Calculated properties

Crystal  Space group  System  Functional  Remark  Result
rhombohedral Sr6YRhB6O18  R-3  -  HSE06 hybrid DFT  -  net magnetic moment μ 0.00 μB/atom
Dy2Sn2O7  Fd-3m  -  r2SCAN0  -  static εr 17.3
monoclinic BaSe2S  P21  -  HSE06 hybrid DFT  -  calculated minimum direct band gap 2.08 eV
Sr2N  R-3m  -  r2SCAN meta-GGA  -  r2SCAN square-wire resistivity ρ (w = 8 nm, T = 300 K, any SOC correction included) 28.4 μΩ·cm; Drude relaxation time at room temperature (r2SCAN, with any spin-orbit correction) 84.3 fs; phonon-limited resistivity at 77 K from the Ziman formula (r2SCAN, including any spin-orbit correction) 1.16 μΩ·cm; plasma frequency (r2SCAN, with any SOC correction) 2.61 eV; relative increase in electron-phonon resistivity with temperature at room temperature in r²SCAN (spin-orbit correction included, if any) 0.384 % per K; maximum-to-minimum directional resistivity ratio 16.22
orthorhombic GaMg6Ge2  Immm  -  DFT (PBEsol)  -  density ρ 3.06 g cm⁻³; decomposition energy (negative if stable) 37 meV atom⁻¹; Fermi-level density of states 0.27 per eV per atom
orthorhombic AlGaO3  Pna21  -  HSE06 hybrid DFT  -  lattice thermal conductivity along the most conductive direction at room temperature from the Boltzmann transport equation with HSE06 4.52 W m-1 K-1
monoclinic Mg2Si5N8  Cc  (001) slab  r2SCAN meta-GGA  may be polar  surface energy per unit area 2.51 J m-2
tetragonal Cu6BaAs4  I4/mmm  -  r2SCAN meta-GGA  -  density ρ 6.93 g cm⁻³; decomposition energy (negative if stable) 41 meV atom⁻¹; cohesive energy 3.63 eV atom⁻¹; Fermi-level density of states 0.42 per eV per atom
orthorhombic Y3Te2  Pnma  -  r2SCAN meta-GGA  -  current spin polarization P (majority minus minority) 0.00 %; ωp,min over all directions 1.38 eV; ωp (maximum over directions) 2.54 eV; ρλ 47.3 10⁻¹⁶ Ω m²; best-axis resistivity scaling figure of merit ρ0 × λ 26.8 10⁻¹⁶ Ω m²; resistivity scaling figure of merit ρ0 × λ (worst axis) 81.6 10⁻¹⁶ Ω m²
trigonal In2Ti4CO  P-3m1  -  r2SCAN meta-GGA  -  modulus of rigidity 87 GPa; tensile modulus 214 GPa
orthorhombic Ni4Si  Cmmm  (001) slab  r2SCAN meta-GGA  -  surface energy per unit area 2.48 J m-2
K4ZnW3O12  P-1  -  r2SCAN meta-GGA  -  density ρ 4.53 g cm⁻³; decomposition energy (negative if stable) 7 meV atom⁻¹; cohesive energy 5.45 eV atom⁻¹